crystal; case; method; remark; result
bare Pt(111); one impact of a neutral 4 eV Xe atom, incident at 45° from the normal, on a line that passes 1.08 Å from Pt at the top and 1.87 Å from Pt at the top, slab at 0 K, depths below the host's highest atom, negative above it; r2SCAN molecular dynamics; one trajectory, not a mean; "projectile kinetic energy Ek at time 1.3 fs 4.07 eV; projectile kinetic energy Ek at time 27.2 fs 4.10 eV; projectile kinetic energy Ek at time 53.6 fs 4.12 eV; projectile kinetic energy Ek at time 80.1 fs 4.01 eV; projectile kinetic energy Ek at time 107.4 fs 3.49 eV; projectile kinetic energy Ek at time 137.1 fs 2.51 eV"
clean W(110); one impact of a neutral 25 eV Ar atom, launched straight down at a 0 K slab, toward a spot 0.1 Å from the middle of the widest space between top atoms, on a line 1.57 Å from one top W and 1.73 Å from a second, depths counted down from the highest host atom, negative values lying above it; r2SCAN molecular dynamics; one trajectory, not a mean; "projectile kinetic energy Ek at time 1.2 fs 25.02 eV; projectile kinetic energy Ek at time 7.1 fs 24.92 eV; projectile kinetic energy Ek at time 13 fs 24.48 eV; projectile kinetic energy Ek at time 19.1 fs 23.08 eV; projectile kinetic energy Ek at time 25.4 fs 19.29 eV; projectile kinetic energy Ek at time 33 fs 8.80 eV"
HfO₂(1̄11) (monoclinic, fluorinated, 18.3 F/nm²); one impact of a neutral 5 eV Cl atom, incident along the normal, on a line that passes 1.14 Å from F 1.0 Å above the top and 1.30 Å from Hf 0.5 Å below the top, slab at 0 K, at the moment of the greatest force on the projectile; r2SCAN molecular dynamics; "the total energy wasn't well conserved; one trajectory, not a mean"; kinetic energy E_kin of the bombarding particle 3.05 eV
clean (100) surface of silicon with buckled dimers in a p(2×2) arrangement; one impact of a neutral 25 eV Ar atom, incident along the normal, on a line that passes 1.31 Å from Si 0.7 Å below the top and 0.90 Å from Si 1.4 Å below the top, slab at 0 K, depths below the host's highest atom, negative above it; r2SCAN molecular dynamics; one trajectory, not a mean; "projectile kinetic energy Ek at time 37.3 fs 3.22 eV; projectile kinetic energy Ek at time 63.4 fs 0.86 eV; projectile kinetic energy Ek at time 135 fs 0.33 eV; projectile kinetic energy Ek at time 219 fs 0.74 eV; projectile kinetic energy Ek at time 303 fs 1.29 eV; projectile kinetic energy Ek at time 351 fs 1.34 eV"